{"compound": "CdHg2Se2Te", "space_group": "Cmc21", "method": "r2SCAN meta-GGA", "average volume per atom [Å³/atom]": 31.3}
{"compound": "rock-salt cadmium oxide (001)", "system": "film 21.2 angstroms in thickness", "method": "DFT (PBEsol)", "fraction of incident light absorbed by the unsupported film at 193 nm [%]": 27.86}
{"compound": "Ba2Si3O8 (dibarium trisilicate)", "space_group": "P2_1/c", "system": "(001)-oriented surface, film 13.9 angstroms in thickness", "method": "HSE06 hybrid DFT", "calculated bandgap [eV]": 2.46}
{"compound": "YZnIn2", "space_group": "P4/mmm", "system": "La replacing Y, 1 out of 8", "method": "SG4", "density of electronic states g(E) within roughly 0.4 eV on either side of the Fermi level [states/eV per atom]": 0.397}